Simulation summary

According to r²SCAN, Cr1 O4 Tc1 (I4_1md) has a magnetic moment per atom of 0.00 μB per atom. According to r2SCAN+U, Cu2 Fe1 O6 Sc2 (P2/m) has a calculated density of 4.67 g/cm3 and a formation energy ΔEcp relative to the most competing phases of 47 meV atom⁻¹. According to r2SCAN+rVV10, a (10-17)-oriented surface of Ca1 K2 Te5 Y2 (R3m) has a surface energy σ of 0.50 J/m². According to r²SCAN, Co1 Fe8 Rh6 Ru1 (Pm-3m) has a K0 of 213 GPa.